Simulation summary

formula, symmetry, method, remark, result
monoclinic VWGeSi3, Cm, r²SCAN+SOC, doubtful: it includes the strain energy of another functional's geometry, formation energy from the elements -0.24 eV atom⁻¹
half-Heusler IrNbGe, -, hybrid DFT (HSE06), -, calculated lowest direct bandgap 1.956 eV; directionally averaged hole effective mass (harmonic mean) 0.614 m₀